{"formula": "LaBiO2I2", "sg": "P4mm", "xc": "sX-LDA", "threshold energy for strong absorption (10 per micrometer) [eV]": 3.582, "reflectance R at λ = 589 nm [%]": 19.83, "RI at 589 nm": 2.606, "optical constant k at λ = 589 nm": 0.000, "RI at 193 nm": 1.602, "optical constant k at λ = 193 nm": 1.568}
{"formula": "SrGa4O7", "sg": "C2/c", "case": "zinc-on-gallium substitution (Zn_Ga) (site 1 of 2), on 1 of 8 sublattice sites", "xc": "HSE06", "remark": "doubtful: it includes the strain energy of another functional's geometry", "ΔE_sub [eV]": 3.63}
{"formula": "RuPdGa2", "sg": "P4/mmm", "case": "(110) surface, 4.3 Å film", "xc": "r2SCAN", "remark": "doubtful", "mean density of states in a window of roughly ±0.2 eV centred on E_F [states/eV per atom]": 0.782}
{"formula": "RhCo2Pt", "sg": "I-4m2", "case": "(100) surface, 3.7 Å film", "xc": "PBEsol", "mean density of states in a window of roughly ±0.2 eV centred on E_F [states/eV per atom]": 1.433, "spin polarization near E_F [%]": -59.62, "highest spin moment of any atom [μB]": 2.023}